Calculated properties

## NiCl2(10-14), top Ni atom (originally bonded to 5 Cl) carrying 1 dmpe (dmpe = 1,2-bis(dimethylphosphino)ethane), 1.44 nm² cell
r2SCAN+rVV10 results
Bader charge of the Ni atom: 1.00 e
total Bader charge of the ligands: 0.49 e
outward displacement of the Ni atom: 0.29 Å
length of the Ni atom's shortest bond to the surface: 2.36 Å
number of the Ni atom's remaining bonds to the surface: 5

## anatase titanium dioxide (space group I41/amd), Ni(i) center
r²SCAN results
Bader charge of the Ni atom (defect charge +4): 1.52 e
Bader charge of the Ni atom (defect charge +3): 1.37 e
Bader charge of the Ni atom (defect charge +1): 0.85 e